Computed values

Compound; Case; Theory; Remark; Result
gas-phase ligand exchange between MoO2Cl2 and GeH4 to form MoH(O)2Cl and GeH3Cl; -; ωB97X-D3(BJ); -; "ΔS_rxn at 298 K and 1 bar 23.1 J/(mol K); ΔZPE_rxn 1.2 kJ mol⁻¹"
insertion RuCl4(g) + SiF2(g) → Ru(SiClF2)Cl3(g); -; ωB97X-D3(BJ); a ground state's spin is unsure; "ΔS_rxn at 298 K and 1 bar -165.1 J/(mol K); ΔZPE_rxn 9.3 kJ mol⁻¹"
gas-phase oxidative addition Rh(C2H4)2(acac) + CH3OH → RhH(C2H4)2(CH3O)(acac), acac = pentane-2,4-dionate; acac: acetylacetonate; ωB97X-D3(BJ); -; "ΔS_rxn at 298 K and 1 bar -161.6 J/(mol K); ΔZPE_rxn 1.0 kJ mol⁻¹"
gas-phase protolysis Sc(Me-amd)Cp2 + N2H4 → Sc(NH2NH)Cp2 + HMe-amd; HMe-amd: N,N'-dimethylacetamidine, Me-amd: N,N'-dimethylacetamidinate; ωB97X-D3(BJ); -; "ΔS_rxn at 298 K and 1 bar 8.8 J/(mol K); ΔZPE_rxn 1.7 kJ mol⁻¹"
the gas-phase oxygen transfer Co(CH2CHCH2)(CO)2 + N2O → CoO(CH2CHCH2)(CO)2 + N2; -; ωB97X-D3(BJ); a species has a lower, rearranged form; "ΔS_rxn at 298 K and 1 bar 23.4 J/(mol K); ΔZPE_rxn -11.4 kJ mol⁻¹"
the gas-phase oxidative addition TaHCp2 + HI → TaH2Cp2I; -; ωB97X-D3(BJ); -; "ΔS_rxn at 298 K and 1 bar -175.6 J/(mol K); ΔZPE_rxn 20.4 kJ mol⁻¹"
gas-phase reaction Mg(OtBu)2 + NH3 → Mg(NH2)(OtBu) + tBuOH; -; PBE0-D3(BJ); not checked against measurements; entropy of reaction at 298 K and 1 bar 46 J/(mol K)
the gas-phase silylation CoCl2 + SiHCl3 → Co(SiCl3)Cl + HCl; -; ωB97X-D3(BJ); a ground state's spin is unsure; "ΔS_rxn at 298 K and 1 bar 2.6 J/(mol K); ΔZPE_rxn -6.9 kJ mol⁻¹"